Simulation summary

r²SCAN+rVV10 gives (Ca, Zr) co-doped layered hexagonal GaN with 4.17% Ca and 4.17% Zr on the cation sites, layers held flat (fully relaxed, single Ga₄₄Ca₂Zr₂N₄₈ SQS) (remark: not checked against measurements) an energy difference from the wurtzite phase, E − E_wurtzite of 410.1 meV per formula unit.

DFT-LDA predicts that rock salt GaN with Zn on 8.33% of the cation sites and Si on 8.33% of the cation sites (stress-free, one quasi-random Ga40Zn4Si4N48 cell) (remark: the same calculation in r2SCAN+rVV10 missed its lab check) has an energy difference from the wurtzite phase, E − E_wurtzite of 817.1 meV per formula unit.